Crystal & System & Functional & Remark & Result \\
\hline
a Si dangling bond (backed by three O) near the interface of nitrided SiO2 on Si0.75Ge0.25(110) strained to Si & 6.1 Å into the amorphous SiO2 from interface 1 & HISS & one site in one model; the same calculation in HSE06 missed its lab check & effective correlation energy U (charge 0) 1.96 eV \\
an N vacancy near the interface of SiO2 on GaN(1-100) & 6.2 Å into the GaN from interface 2, at a site bonded to 4 Ga & HISS & one site in one model; the same calculation in HSE06 missed its lab check & effective correlation energy U (charge +2) -0.02 eV; effective correlation energy U (charge +1) 2.78 eV; effective correlation energy U (charge 0) 0.12 eV \\
peroxo defect of charge +2 arising from hole self-trapping in noncrystalline Ga-Zn oxide (Ga:Zn molar ratio 1:1) & on atoms up to a few Å from a valence-band-edge O atom initially bound to Ga at 1.81 Å and to Zn at 1.88 and 1.96 Å & HSE06 (relaxed in HSE06) & a learned potential made the glass; not checked against measurements, and a related check on crystals missed; one site in one model; includes a lasting rearrangement of the glass & effective correlation energy U -1.34 eV \\
an O vacancy near the interface of amorphous HfO2 on amorphous InGaZnO4 & 2.7 Å into the amorphous InGaZnO4 from interface 1, at a site bonded to 1 Ga + 1 In + 1 Zn & TASK & one site in one model; a lower structure may be missing; the same calculation in HSE06 missed its lab check & effective correlation energy U (charge +1) -0.57 eV \\
an N vacancy near the interface of SiO2 on Si3N4 & 6.2 Å into the amorphous Si3N4 from interface 2, at a site bonded to 3 Si & DFT-r2SCAN & one site in one model; the same calculation in HSE06 missed its lab check & effective correlation energy U (charge -1) 0.27 eV; effective correlation energy U (charge -2) 0.17 eV \\
oxygen interstitial defect in amorphous In-Ga-Zn oxide of metal composition In:Ga:Zn = 5:1:6 & at a site where it rests at charge 0 as a peroxide ion, with O bonded to In at 2.20 Å, In at 2.28 Å, In at 2.55 Å, and O bonded to In at 2.23 Å, In at 2.28 Å, Zn at 2.40 Å & DFT-HSE06 & a learned potential made the glass; not checked against measurements, and a related check on crystals missed; a single hole may be bound too weakly; one site in one model; includes a lasting rearrangement of the glass & effective correlation energy U -1.48 eV \\
Ga vacancy near the interface of Al2O3 on GaN(0001) & GaN side of interface 2, the N-face (000-1) of GaN facing Al2O3, 4.2 Å in, 4 N neighbours & TASK & one site in one model; the same calculation in HSE06 missed its lab check & effective correlation energy U (charge -1) 0.37 eV; effective correlation energy U (charge -2) 0.42 eV \\
nitrogen substituting for oxygen in amorphous indium gallium zinc oxide (In:Ga:Zn = 2:1:1) & at an O position whose bonds measured 1.92 and 2.02 Å to Zn and 2.09 and 2.15 Å to In before the defect was created & HSE06 (relaxed in HSE06) & a learned potential made the glass; not checked against measurements, and a related check on crystals missed; one site in one model & effective correlation energy U -0.51 eV \\